## α-PbO2-type SnO₂, (010) face, 5.8 Å film
DFT (PBE) results
IP: 7.35 eV
lab value: SnO2 (P42/mnm): ionisation energy 7.9 eV

## HfO2, (010) film, about 8 Å thick, with W for the outermost Hf
HSE06@PBE results
IP: 6.09 eV